| formula | symmetry | method | modulus of elasticity in shear [GPa] | modulus of elasticity [GPa] |
|---|---|---|---|---|
| TlYO2 | R-3m | r2SCAN | 42 | 109 |
| Ag1 B1 Pt3 | P-62m | LDA | 53 | 148 |